Within DFT (PBEsol), orthorhombic Ti2ZnB2 in Cmmm is found to have a resistivity ρ at 300 K of 14.4 μΩ·cm.
hexagonal Li2CuP in P6_3/mmc was studied in r2SCAN meta-GGA, where its resistivity ρ at 300 K equals 29.1 μΩ·cm.
tetragonal AcOsN2 in P4/mmm was studied in DFT (PBEsol), where its resistivity ρ at 300 K equals 9.2 μΩ·cm.
Sc2CCl in P63/mmc was studied in DFT (PBEsol), where its resistivity ρ at 300 K equals 28.1 μΩ·cm.
Within r2SCAN meta-GGA, orthorhombic CaRuB4 in Cmmm is found to have a resistivity ρ at 300 K of 28.4 μΩ·cm.
tetragonal YCdPb in I4/mmm was studied in DFT (PBEsol), where its resistivity ρ at 300 K equals 19.6 μΩ·cm.
Within r2SCAN meta-GGA, hexagonal Ni3ZnGa2 in P6/mmm is found to have a resistivity ρ at 300 K of 9.3 μΩ·cm.
Within DFT (PBEsol), BaCd2GeSi in I4mm is found to have a resistivity ρ at 300 K of 34.6 μΩ·cm.
Within r2SCAN meta-GGA, hexagonal SrIn2 in P6_3/mmc is found to have a resistivity ρ at 300 K of 43.0 μΩ·cm.
cubic ZrRuSb in F-43m was studied in DFT (PBEsol), where its resistivity ρ at 300 K equals 55.8 μΩ·cm.
Within DFT (PBEsol), cubic Zr4C3N in Pm-3m is found to have a resistivity ρ at 300 K of 16.7 μΩ·cm.
Within DFT (PBEsol), tetragonal BaMg2PbSn in P4/nmm is found to have a resistivity ρ at 300 K of 21.1 μΩ·cm.
L12 NaPb3 was studied in r2SCAN meta-GGA, where its resistivity ρ at 300 K equals 29.2 μΩ·cm.
hexagonal Zr2GaN in P6_3/mmc was studied in r2SCAN meta-GGA, where its resistivity ρ at 300 K equals 29.1 μΩ·cm.
Within DFT (PBEsol), tetragonal ThMgGe in I4/mmm is found to have a resistivity ρ at 300 K of 19.4 μΩ·cm.
MgIr2Ga in Fm-3m was studied in r2SCAN meta-GGA, where its resistivity ρ at 300 K equals 2.8 μΩ·cm.
Within DFT (PBEsol), hexagonal La2Pd2GeAs in P-6m2 is found to have a resistivity ρ at 300 K of 87.6 μΩ·cm.
Within r2SCAN meta-GGA, LiNi3Sn2 in P6/mmm is found to have a resistivity ρ at 300 K of 11.7 μΩ·cm.
Within DFT (PBEsol), tetragonal LuRhIn5 in P4/mmm is found to have a resistivity ρ at 300 K of 15.6 μΩ·cm.
cubic Y2InAl in Fm-3m was studied in r2SCAN meta-GGA, where its resistivity ρ at 300 K equals 27.0 μΩ·cm.
Within DFT (PBEsol), rhombohedral CeHf3N4 in R-3m is found to have a resistivity ρ at 300 K of 13.2 μΩ·cm.
Within r2SCAN meta-GGA, YNi2Si2 in I4/mmm is found to have a resistivity ρ at 300 K of 16.7 μΩ·cm.
Sr3Rh4Sn4 in I-43m was studied in DFT (PBEsol), where its resistivity ρ at 300 K equals 68.9 μΩ·cm.
Within DFT (PBEsol), MnP-type RhSb is found to have a resistivity ρ at 300 K of 29.8 μΩ·cm.
Within r2SCAN meta-GGA, hexagonal CaNi2Zn3 in P6/mmm is found to have a resistivity ρ at 300 K of 11.5 μΩ·cm.
Within r2SCAN meta-GGA, rhombohedral Li2PdAg2 in R-3m is found to have a resistivity ρ at 300 K of 3.6 μΩ·cm.
cubic Ba3Ir4Ge4 in I-43m was studied in DFT (PBEsol), where its resistivity ρ at 300 K equals 68.5 μΩ·cm.
Within r2SCAN meta-GGA, tetragonal PdPtZn2 in P4/mmm is found to have a resistivity ρ at 300 K of 3.6 μΩ·cm.
hexagonal KBa4Zn2Al3Bi in P-6m2 was studied in r2SCAN meta-GGA, where its resistivity ρ at 300 K equals 36.6 μΩ·cm.
Within r2SCAN meta-GGA, full-Heusler LuNi2Sn is found to have a resistivity ρ at 300 K of 46.2 μΩ·cm.
Within r2SCAN meta-GGA, cubic RhCu7Be8 in Pm-3m is found to have a resistivity ρ at 300 K of 9.8 μΩ·cm.
Within DFT (PBEsol), tetragonal LiAl2 in I4/mmm is found to have a resistivity ρ at 300 K of 7.4 μΩ·cm.